Task: estimate the PBEsol result for the (100) facet of Al2Rh2Ca (P4/mbm) (3.7 Å thin film).
Answer: vacuum work function 4.28 eV

Q: What does PBEsol give for a neutral vacancy on the gallium sublattice (V_Ga) (site 1 of 4) in Ga5CuTe8 (C2) (relative to the pure elements, supercell of 42 atoms) (remark: doubtful)?
A: The E_form is 1.89 eV.

Q: What does HSE06 give for a neutral vacancy on the selenium sublattice (v_Se) in VMo3S6Se2 (P-6m2) (36 atoms/cell)?
A: The computed gap between the highest occupied and lowest unoccupied levels is 0.000 eV.

Task: estimate the r²SCAN result for ordered LaPd2Ge1.5Si0.5 (P-4m2).
Answer: a 4.365 Å and cell parameter along the c axis 10.07 Å